First-principles data

Th2Au [I4/mcm] was studied in r2SCAN, where its reflectance (450 nm) equals 71 %, its reflectance (550 nm) equals 75 %, its reflectance (633 nm) equals 74 % and its reflectance (650 nm) equals 74 %.
Within r2SCAN, Al2Zn4Y3 [C2/m, No. 12] is found to have a reflectance (450 nm) of 35 %, a reflectance (550 nm) of 43 %, a reflectance (633 nm) of 56 % and a reflectance (650 nm) of 57 %.
WNb5Ta6 [Immm, No. 71] was studied in r2SCAN, where its reflectance (450 nm) equals 49 %, its reflectance (550 nm) equals 45 %, its reflectance (633 nm) equals 50 % and its reflectance (650 nm) equals 52 %.
Within r2SCAN, LaRhAsO [P4/nmm] is found to have a reflectance (450 nm) of 34 %, a reflectance (550 nm) of 41 %, a reflectance (633 nm) of 34 % and a reflectance (650 nm) of 32 %.
Within r2SCAN, Ti5Ga2As [Amm2] is found to have a reflectance (450 nm) of 46 %, a reflectance (550 nm) of 51 %, a reflectance (633 nm) of 56 % and a reflectance (650 nm) of 56 %.
Ga12Hf [Im-3, No. 204] was studied in r2SCAN, where its reflectance (450 nm) equals 80 %, its reflectance (550 nm) equals 80 %, its reflectance (633 nm) equals 81 % and its reflectance (650 nm) equals 81 %.
MgTi3Ir4 [R-3m] was studied in r2SCAN, where its reflectance (450 nm) equals 52 %, its reflectance (550 nm) equals 49 %, its reflectance (633 nm) equals 50 % and its reflectance (650 nm) equals 51 %.
Within r2SCAN, AlZn3Hf3 [Imm2, No. 44] is found to have a reflectance (450 nm) of 46 %, a reflectance (550 nm) of 46 %, a reflectance (633 nm) of 47 % and a reflectance (650 nm) of 47 %.